r²SCAN+rVV10 gives the lanthanum ruthenium bismuth antimonide La$_{32}$RuBi$_{15}$Sb$_{16}$ (space group Pm-3m, no. 221) a volume of 35.2 A^3/atom.

r²SCAN+rVV10 gives RbCuO2 (space group Cmcm) a ΔH$_{f}$ of -1.16 eV per atom.